At the one-shot HSE06 on r2SCAN+rVV10 orbitals and geometries level, a free-standing (111) slab of monoclinic (P21/c) ZrO₂ with 5 cation layers (without adsorbed species) (remark: this method missed its lab check; the k-mesh can miss a band edge) shows an ionisation energy (from the bulk band edge, mean of both faces) of 7.93 eV.
According to r2SCAN+rVV10, a free-standing (011) film of 5 cation layers cut from polar orthorhombic (Pmn21) HfO2 (indexed on a 3.4 × 5.1 × 3.8 Å cell, bare, faces named by its polarization as cut) (remark: not checked against measurements; the film left that phase as it relaxed, and what it became depends on the search; the k-mesh can miss a band edge) has an ionisation energy (polarization's positive face) of 6.77 eV, an ionisation energy (polarization's negative face) of 6.77 eV, an electron affinity (polarization's positive face) of 2.52 eV, an electron affinity (polarization's negative face) of 2.52 eV and a computed band gap (counting any surface states) of 4.2 eV.
At the r2SCAN+rVV10 level, a free-standing (1̄11) slab of monoclinic (P21/c) Hf₀.₅Zr₀.₅O₂ with 2 cation layers (4 H₂O adsorbed on each side of the slab per 44 Å² cell, alternating Hf and Zr cation planes) (remark: the same calculation in HSE06 missed its lab check; some molecules are loosely bound and turn easily; sensitive to the arrangement of H; the k-mesh can miss a band edge) shows an ionisation energy (from the bulk band edge, mean of both faces) of 5.45 eV.